Within DFT-HSE06, Ca15RuO16 (Im-3m) is found to have a calculated band gap including spin-orbit coupling of 3.59 eV.

Mg12Cd5Zn12GeSe30 (Cm) was studied in HSEsol, where its calculated band gap including spin-orbit coupling equals 1.50 eV, its D_calc equals 4.54 g/cc and its E_hull (compound itself excluded from the hull) equals 41 meV/atom.

K6NaCu7Te7 (P63/m) was studied in DFT-HSE06, where its calculated band gap including spin-orbit coupling equals 1.51 eV.

In6Al6SbAs11 (P2221) was studied in DFT-HSE06, where its calculated band gap including spin-orbit coupling equals 1.19 eV.

TlDy4In3Se8 (R-3m) was studied in DFT-HSE06 (remark: 4f levels left out), where its calculated band gap including spin-orbit coupling equals 1.20 eV.

Within r2SCANh, La16AgBiIn14O48 (P1) is found to have a calculated band gap including spin-orbit coupling of 1.71 eV, a D_calc of 7.23 g/cc and an E_hull (compound itself excluded from the hull) of 25 meV/atom.

Within DFT-HSE06, Ag16Cu7Rh(PO4)8 (P1) is found to have a calculated band gap including spin-orbit coupling of 1.25 eV.

Within HSEsol, K40BiCu7O16Se8 (Imm2) is found to have a calculated band gap including spin-orbit coupling of 1.51 eV, a D_calc of 2.68 g/cc and an E_hull (compound itself excluded from the hull) of 22 meV/atom.